| formula | case | theory | remark | result |
|---|---|---|---|---|
| dimerized Si(100) (2×1) with a monolayer of H, one on each dimer atom | Si atom (in Cl2Si; bonded to 2 Cl, and to 2 Si of the surface) of reacted SiCl2 (inserted into a surface Si-Si bond), at a coverage of 0.85/nm² | HSE06 ΔSCF on r2SCAN+rVV10 geometries | its lab check passed, but had no case like this; other products may be lower | BE(Si 2p3/2) relative to E_vac of the surface prior to adsorption (single-line experimental calibration) 105.80 eV; Si 2p3/2 binding energy shift relative to the substrate peak 1.89 eV |
| α-cristobalite SiO2(101) slab with single (Q3) silanols at a coverage of 4.9 nm⁻² | surface Si atom (bonded to 3 O, and to Ge of the adsorbate; 1.7 Å below the adsorbate-free surface's top heavy atom) beside reacted GeH2 (turned into GeH3O (with OH from the slab, on Si)), at a coverage of 0.61/nm² | HSE06 ΔSCF on r2SCAN+rVV10 geometries | its lab check passed, but had no case like this; other products may be lower | BE(Si 2p3/2) relative to E_vac of the surface prior to adsorption (single-line experimental calibration) 108.05 eV; Si 2p3/2 binding energy shift relative to the substrate peak -0.64 eV |
| pristine NiSi(010) in the Pnma setting with b as the smallest lattice parameter | surface Si atom (bonded to 4 Ni and Si, and to Cl of the adsorbate; 0.1 Å above the adsorbate-free surface's top heavy atom) beside adsorbed atomic Cl, at a coverage of 0.89/nm² | RPBE ΔSCF on r2SCAN+rVV10 geometries | its lab check passed, but had no case like this; the thin slab distorts; the surface is metastable, as it has a lower form | Si 2p3/2 BE (vs. E_F, one-point calibration to experiment) 99.91 eV; Si 2p3/2 binding energy shift relative to the substrate peak 0.24 eV |
| β-Si3N4(0001) with 6.0 NH2 and 6.0 NH per nm² | Si atom (in C4H12NSi; bonded to N and 2 C, and to N of the surface) of the adsorbed product of the step N-H* + SiMe2(NMe2)2 → N-SiMe2(NMe2)* + HNMe2, coverage 0.67 per nm² | HSE06 ΔSCF on r2SCAN+rVV10 geometries | its lab check passed, but had no case like this; the product may have lower forms | BE(Si 2p3/2) relative to E_vac of the surface prior to adsorption (single-line experimental calibration) 104.88 eV; Si 2p3/2 binding energy shift relative to the substrate peak 0.20 eV |
| adsorbate-free CoSi2(111) cut to expose an intact Si-Co-Si sandwich layer | surface Si atom (bonded to 3 Co and 2 Si, and to N of the adsorbate; 0.1 Å above the adsorbate-free surface's top heavy atom; one of 3 alike) beside intact adsorbed Hf(NEtMe)4, at a coverage of 0.91/nm² | r2SCAN ΔSCF on r2SCAN+rVV10 geometries | its lab check passed, but had no case like this | Si 2p3/2 BE (vs. E_F, one-point calibration to experiment) 99.38 eV; Si 2p3/2 binding energy shift relative to the substrate peak -0.01 eV; initial-state part of BE(Si 2p3/2) − BE(substrate Si 2p3/2) -0.05 eV; screening component of the substrate-referenced silicon 2p3/2 binding-energy shift 0.04 eV |